Computed values

With RPBE//rev-vdW-DF2, we obtain for AlH(CH₃)F(ads) → AlH(CH₃)(ads) + F(ads) on RhAl(110) with mixed Al/Rh termination (remark: this method puts whole depositions too far uphill; a bond is so stretched that an adsorbate may be little more than its pieces) a reaction energy E_rxn, non-interacting separate adsorbates of 0.69 eV.
With LC-ωPBE, we obtain for an As dangling bond (backed by two Ga and one As) near the interface of Al2O3 on As-terminated GaAs(001) (1.2 Å into the GaAs from interface 1, the upper As-terminated (001) face of GaAs against Al2O3, total charge 0, reaction: As• + H2 → As-H + H) (remark: one path at one site in one model; the dangling bond's spin starts on another atom; the released atom ends up bonded, not free; not checked against measurements) an energy difference between final and initial states, E_f − Ei of -0.15 eV.
With r2SCAN+rVV10, we obtain for the polar o-phase of ZrO₂ (Pca2_1) with Si substituting 6.25% of the cations and 3.12% of the O sites left vacant without charge compensation (0 GPa, Zr₃₀Si₂O₆₂ quasirandom supercell, single configuration) (remark: not checked against measurements) an average low-frequency dielectric constant at constant strain of 25.4, an average ion-clamped dielectric constant ε∞ of 5.30, a long-axis (a) static dielectric constant, strain-clamped of 20.1, a strain-clamped static dielectric constant εbb of 26.9 and a static dielectric constant parallel to the polarization axis c at constant strain of 29.1.
Calculations on the gas-phase dissociation HfCl(OMe)3⁺ → HfCl(OMe)2⁺ + OCH3 with ωB97M-V//ωB97X-D3(BJ) (remark: not checked against measurements) yield a dissociation energy at 0 K of 2.07 eV.